| crystal | space group | case | theory | remark | result |
|---|---|---|---|---|---|
| HfZrO4 | Pc | La on Zr's site next to Sr on Hf's site, an ordered alloy | DFT (r2SCAN) | - | E_bind (La_Zr^{0} + Sr_Hf^{0} -> (La_Zr–Sr_Hf)^{0}, > 0 is attractive) 0.35 eV; E_bind (La_Zr^{-} + Sr_Hf^{0} -> (La_Zr–Sr_Hf)^{-}, > 0 is attractive) 0.32 eV; E_bind (La_Zr^{-} + Sr_Hf^{2-} -> (La_Zr–Sr_Hf)^{3-}, > 0 is attractive) -0.18 eV |
| PdAu4 | C2/m | (201) surface, ending in PdAu4 over PdAu4 | DFT (r2SCAN) | - | displacement of surface gold atoms away from the middle of the slab 0.03 Å; displacement of surface palladium atoms away from the middle of the slab -0.08 Å |
| Ba2PdGa10 | I4/mmm | (101) surface, ending in Ga over Ga, Ga, Ga and Ba | DFT (r2SCAN) | - | surface energy per unit area 0.85 J m-2 |
| AgNbO(SeO3)2 | #63 | neutral Ag vacancy, Ag-rich | r²SCAN+rVV10 | - | ΔEf 1.11 eV |
| Sn5O2(PO4)2 | P-1 | (001) surface, ending in O over O and P, from the bulk band edges | DFT (r2SCAN) | - | electron affinity χ 2.77 eV |
| titanium germanide (TiGe2) | #180 | (0001) face, outermost layer TiGe2, subsurface TiGe2 | DFT (r2SCAN) | - | displacement of surface titanium atoms away from the middle of the slab -0.07 Å; displacement of surface germanium atoms away from the middle of the slab 0.06 Å |
| strontium niobium oxide (Sr3Nb2O8) | #166 | (01-15) face, outermost layer O, subsurface 2 O, from the bulk band edges | DFT (r2SCAN) | - | electron affinity χ 1.74 eV |
| gamma-Y2Si2O7 | - | native O interstitial, in the growth that favours it most | r²SCAN with HSE06 band edges | - | formation energy with the Fermi level at midgap 1.21 eV |
| Y3Mg3IrPdCu (11-20) surface | #174 | outermost layer Mg, subsurface Y and, on the other side, outermost layer 2 Mg, subsurface IrPdCu | DFT (r2SCAN) | - | mean surface excess energy per unit area 1.14 J m-2; azimuthally averaged mean surface stress (tensile > 0) 1.3 N/m |
| barium scandium telluride (Ba3ScTe5) | #193 | (10-11) face, outermost layer half a plane of BaTe, subsurface Te | r²SCAN+rVV10 | - | surface energy per unit area 0.60 J m-2 |
| ZnTe0.756Se0.244 | F-43m | random alloy | hybrid DFT (HSE06) | - | calculated Eg^SOC 1.92 eV; calculated band-gap bowing 1.10 eV |
| CuC2N3 | #63 | self-trapped hole (STH) | r²SCAN+rVV10 | no self-trapped carrier was found | trapping energy 0.00 eV |
| intermetallic Ti3Pd5 (100) surface | #123 | outermost layer half a plane of Ti2Pd2, subsurface TiPd3 | DFT (r2SCAN) | - | scalar surface stress ½ Tr f (positive if tensile) 1.4 N/m |
| MgHg2CdS4 | I-42m | - | r²SCAN+rVV10 | - | V/N 24.6 Å³ per atom |
| GeSb2Te4 | R3m | N on Te's site, site 3a at 0 0 0.44, in the growth that favours it most | r²SCAN+rVV10 with HSE06 band edges | - | formation energy at the VBM for charge state 0 2.71 eV; formation energy at the VBM for charge state -1 2.71 eV |
| palladium tin oxide (Pd2SnO6) | #12 | - | r²SCAN+rVV10 | - | calculated band gap energy Eg of the free-standing monolayer 1.88 eV; calculated smallest direct gap of the isolated layer 2.05 eV; calculated energy gap of an isolated layer including spin–orbit effects 1.88 eV |